Computed values

Formula; Symmetry; System; Functional; Remark; net magnetization [μB/atom]
Co8Al; I4/mmm; (001) surface, 5.2 Å film; DFT-HSE06; doubtful: the cells may be in different spin or electronic states, so their differences needn't come from the stated change; 1.59